First-principles data

crystal	symmetry	functional	computed band gap [eV]
Cd2Sn3S5	C2/m, #12	hybrid DFT (HSE06)	0.68